Simulation summary

We ran r²SCAN+rVV10 on rhombohedral LiBe<sub>2</sub>(BO<sub>3</sub>)F<sub>2</sub> (No. 155) and found that its E<sub>f</sub> is -2.95 eV per atom.

When Ga4SnTeSe3 (Pa-3) is calculated with r²SCAN+rVV10, the E<sub>f</sub> is -0.48 eV per atom.

When orthorhombic Rb<sub>2</sub>PbO<sub>3</sub> (No. 36) is calculated with r²SCAN+rVV10, the E<sub>f</sub> is -1.40 eV per atom.

When orthorhombic NaNbN<sub>2</sub> (No. 33) is calculated with r²SCAN+rVV10, the E<sub>f</sub> is -1.01 eV per atom.

We ran r²SCAN+rVV10 on orthorhombic SrCaTi<sub>2</sub>O<sub>6</sub> (No. 57) and found that its E<sub>f</sub> is -3.51 eV per atom.

When hexagonal YbHgSn (No. 186) is calculated with r²SCAN, the E<sub>f</sub> is -0.58 eV per atom.

When trigonal Pb<sub>3</sub>InS<sub>3</sub>Br (No. 156) is calculated with r²SCAN, the E<sub>f</sub> is -0.67 eV per atom.

We ran r²SCAN+rVV10 on rhombohedral BaMo<sub>2</sub>As<sub>2</sub> (No. 148) and found that its E<sub>f</sub> is -0.66 eV per atom.

When orthorhombic Tl<sub>2</sub>TiO<sub>3</sub> (No. 62) is calculated with r²SCAN, the E<sub>f</sub> is -1.99 eV per atom.

We ran GGA-PBE on PtCdIn (I4/mmm) and found that its E<sub>f</sub> is -0.39 eV per atom.

When triclinic Na<sub>2</sub>(NO<sub>3</sub>)(OH) (No. 1) is calculated with r²SCAN+rVV10, the E<sub>f</sub> is -1.18 eV per atom.

When orthorhombic ZnSbAs (No. 33) is calculated with r²SCAN+D4, the E<sub>f</sub> is -0.14 eV per atom.